We ran RPBE//rev-vdW-DF2 on the bond-breaking step O3* → O2* + O* on oxygen-precovered iridium (211), 9.1 O nm⁻² (1.09 nm² cell) (remark: the layer rearranges into a higher form than its reference, and a lower one may exist; an adsorbed state may be short-lived; it may split as it lands; the layer has a lower arrangement that the search missed; the search may have missed a lower arrangement of the layer; no saddle, as the path falls straight to the products) and found that its energy of the highest point on the proposed path relative to the adsorbed reactant is 0.17 eV.
When an O atom (bonded to 2 Al at 1.72 to 1.76 Å with an angle of 139°; 5.2 Å from the defect's centre; 5.5 Å into the amorphous Al2O3 from the interface) at an O vacancy (charge 0; 3.0 Å into the amorphous Al2O3 from the interface) in a stack of amorphous ZrO2 on amorphous Al2O3 is calculated with HSE06 ΔSCF (remark: atoms' shifts narrowly missed their lab check; one small model of the interface; includes this model's interface dipole), the ΔEB(O 1s) referenced to the average line position inside the a-ZrO2 layer without the defect is 0.28 eV.
When interstitial H (charge -1; 3.8 Å into the amorphous SiO2 from the interface; nearest its centre are H at 0.0 Å, Si at 1.5 Å and O at 2.5 Å) in a stack of a-Al2O3/a-SiO2 stack is calculated with PBEsol on HSE06 geometries (remark: atoms' shifts narrowly missed their lab check; one small model of the interface; atoms move off their sites), the defect-induced initial-state ΔEB(Si 2p) for one atom at a distance of 1.5 Å from the defect center is -1.43 eV, the defect-induced initial-state O 1s binding-energy shift averaged over 2 atoms 2.5 Å from the defect center is -0.93 eV, the defect-induced initial-state ΔEB(O 1s) for one atom at a distance of 2.6 Å from the defect center is -0.88 eV, the defect-induced initial-state ΔEB(O 1s) for one atom at a distance of 2.9 Å from the defect center is -0.20 eV, the defect-induced initial-state ΔEB(O 1s) for one atom at a distance of 3.0 Å from the defect center is -0.60 eV and the defect-induced initial-state ΔEB(O 1s) for one atom at a distance of 3.2 Å from the defect center is -0.20 eV.
We ran LDA on r2SCAN+rVV10 geometries on a shorted capacitor of wurtzite AlN (0001) between Ru(0001) electrodes (8 cation planes thick, hcp Ru strained to fit the film, abrupt single-domain model, with 1 N added for each outermost cation at its top interface, at the top electrode) (remark: the same calculation in r2SCAN+rVV10 missed its lab check; includes any change in the interface's bonding) and found that its n-type SBH difference between polarization states (away from minus toward the electrode) is 0.05 eV.
When gaseous [MgBr2]2 (name: magnesium dibromide dimer) is calculated with G0W0@ωB97X-D3(BJ)//ωB97X-D3(BJ) (remark: not checked against measurements), the EB of occupied level 8 (numbered from the HOMO, degenerate levels grouped) is 23.2 eV and the EB of occupied level 9 (numbered from the HOMO, degenerate levels grouped) is 25.0 eV.
When Ti-doped orthorhombic Pbcn Hf0.5Zr0.5O2 with 12.5% of cation sites doped (clamped to the polar phase's (111) plane at +2% biaxial strain, in its own lowest orientation, one quasi-random Hf14Zr14Ti4O64 cell) is calculated with PBEsol (remark: not checked against measurements), the film energy relative to the polar orthorhombic phase (Pca2_1) film is 23.8 meV per formula unit.
When a carbon substitutional on oxygen in B1 MgO (net spin 2 μB at charge 0 and 1 μB at charge -1) is calculated with r2SCAN (remark: such values missed their lab check), the spectral width of the emission at T = 0 K (e⁻ capture, initial q = 0) is 0.67 eV and the FWHM at 0 K of the luminescence from hole capture by a centre of charge -1 is 0.65 eV.
When a recoiling Hf atom in HfO2 (monoclinic baddeleyite structure, axes a < b < c, β = 99°, bonded to 7 O, 192-atom cell at 0 K, kicked along [0.39 -0.19 -1], 57° from pointing at a bonded neighbour, on a line that passes 1.2 Å from the O atom 3.5 Å ahead) is calculated with r2SCAN molecular dynamics (remark: may be off, as a trajectory didn't conserve energy well), the max. PKA displacement (E_PKA = 42.8 eV) is 3.98 Å.
We ran HSE06 on a platinum substitutional on gallium in hexagonal GaN (charge -1, spin 1, about C3v symmetry, nucleus: Pt with 4 N at 2.09 to 2.18 Å, part of the defect and with the most spin) (remark: transition-metal guests' couplings missed their lab check; the orbital term is left out, and may be large) and found that its axial hyperfine parameter b for platinum-195 (defined by A∥ = a + 2b) is -83.4 MHz.
We ran HSE06 on a C dangling bond (backed by three C, a C on a Si site of the top layer) with added SH near the interface of SiO2 on the polar faces of 4H-SiC (model 4) (1.1 Å into the 4H-SiC from interface 1, the Si face, (0001), of 4H-SiC against SiO2) (remark: one site in one model; the site was built around H, so may be tight; a lower structure may be missing; its depth differs with its charge; not checked against measurements) and found that its binding energy with respect to a gas-phase SH radical, positive when bound, with charge q = +1 before and after is 0.14 eV, its binding energy with respect to a gas-phase SH radical, positive when bound, with charge q = 0 before and after is 1.74 eV, its binding energy (positive if bound) relative to a free SH radical (Fermi level at the VBM of 4H-SiC) is 0.26 eV, its binding energy (positive if bound) relative to a free SH radical (Fermi level at mid-gap of 4H-SiC) is 1.74 eV and its binding energy (positive if bound) relative to a free SH radical (Fermi level at the CBM of 4H-SiC) is 1.74 eV.
We ran r2SCAN on Au dissolved interstitially in amorphous silicon nitride SiN:H with 20% H (charge +1, Fermi level at mid-gap, mean over cells' lowest sites) (remark: not checked against measurements; the glass is a bond-switching model; the guest binds to a flaw of the glass in some cells) and found that its formation energy in the Au-rich limit (bulk Au reference) is 1.54 eV and its solution energy relative to a free gold atom is -1.89 eV.
When an yttrium substitutional on zirconium neighboring a carbon substitutional on oxygen in ordered Hf0.5Zr0.5O2 [Pc] (polar orthorhombic phase, Hf and Zr in alternate (001) planes, charge +2, spin 1/2, on the O site with 2 Hf and 2 Zr at a mean 2.19 Å, about C1 symmetry, nucleus: Hf with 7 O at 2.03 to 2.27 Å, 3.23 Å from the atom with the most spin) is calculated with PBEsol on HSE06 geometries (remark: the isotropic part lacks core polarization), the ¹⁷⁷Hf Fermi contact hyperfine interaction is 32.8 MHz and the ¹⁷⁷Hf anisotropic hyperfine parameter b (A∥ = a + 2b) is 2.10 MHz.
We ran rev-vdW-DF2//r2SCAN+rVV10 on the reaction Zr* + F* + iPrOH(g) → Zr(OiPr)* + HF(g) at the added Zr atom (originally bonded to 6 F) on β-phase ZrF4(100) with a single added ZrF4 unit (1.54 nm² cell) (remark: not checked against measurements) and found that its ligand uptake energy (negative = exothermic) is 0.10 eV.
When the complex of WO(CH3)Cl3 with Ga(CH3)2Cl formed when WOCl4 and Ga(CH3)3 exchange ligands in the gas phase (singlet) is calculated with ωB97X-D3(BJ), the W-Cl internuclear distance for the bond broken in going from reactants to products is 2.67 Å, the Mayer bond order of the reaction's scissile W–Cl bond is 0.47, the Ga-C internuclear distance for the bond broken in going from reactants to products is 3.81 Å, the Mayer bond order of the reaction's scissile Ga–C bond is 0.00, the W-C bond distance (bond that forms during the reaction) is 2.14 Å and the Mayer bond order of the new W–C bond made by the reaction is 1.08.
When the ligand transfer F* + AlCl(CH3)2 → CH3* + AlFCl(CH3), which hands CH3 to a top In atom (originally bonded to 3 O and 3 F; already with 2 CH3 in place of as many F; already 2.7 Å from its original site) on fluorinated bixbyite In2O3(111), with 3.4 F per nm² (1.78 nm² cell) is calculated with r2SCAN+rVV10 (remark: this method missed its lab check on barriers; other bonds change too; the barrier may be largely the molecule's release from another site), the reverse barrier from the adsorbed products is 1.30 eV.
When the surface step Al(CH3)2Cl* + CuI* → Al(CH3)2ClI* + Cu* on the Al/Cu-terminated (101) surface of θ-CuAl2 is calculated with optB88-vdW//rev-vdW-DF2 (remark: the same calculation in rev-vdW-DF2 missed its lab check; only an estimate, as no saddle converged; further bonds break past the saddle), the Ea relative to separately adsorbed reactants is 0.43 eV.